Calculated properties

At the r²SCAN level, Ta2Au6Al [C2/m] shows an energy above the convex hull of competing phases of 28 meV atom⁻¹ and a DOS(EF) of 0.18 per eV per atom.